{"formula": "intermetallic Ti2AuNiAl2", "sg": "P-6m2", "xc": "WC", "DOS near EF (about ±0.2 eV) [states/eV per atom]": 0.930}
{"formula": "GaAlNAs", "sg": "Pmn2_1", "xc": "vdW-DF3-opt2", "DOS near EF (about ±0.2 eV) [states/eV per atom]": 0.105}
{"formula": "LaPdGaZn", "sg": "R3m", "xc": "optB88-vdW", "DOS near EF (about ±0.2 eV) [states/eV per atom]": 0.885, "mean Fermi velocity ⟨vF⟩ [10⁵ m/s]": 3.761}
{"formula": "Ti4Si3Ge", "sg": "C2/m", "xc": "r2SCAN+rVV10", "DOS near EF (about ±0.2 eV) [states/eV per atom]": 0.519}
{"formula": "intermetallic Ba2Rh2Al", "sg": "R-3m", "xc": "HSE06 hybrid DFT", "DOS near EF (about ±0.2 eV) [states/eV per atom]": 0.524}
{"formula": "intermetallic Ru2Cu2Zn3Cd", "sg": "Fmmm", "case": "+1% equibiaxial strain in (001)", "xc": "DFT (PBEsol)", "DOS near EF (about ±0.2 eV) [states/eV per atom]": 0.442, "energy difference ΔE with respect to the unstrained lattice [meV atom⁻¹]": 2.308, "mean in-plane normal stress in the tension-positive convention [GPa]": 2.549}
{"formula": "TaMo5", "sg": "P2/m", "xc": "HSE06 hybrid DFT", "DOS near EF (about ±0.2 eV) [states/eV per atom]": 0.400}
{"formula": "intermetallic TaAg3", "sg": "P-6m2", "xc": "HSE06 hybrid DFT", "DOS near EF (about ±0.2 eV) [states/eV per atom]": 0.383, "mean Fermi velocity ⟨vF⟩ [10⁵ m/s]": 7.349}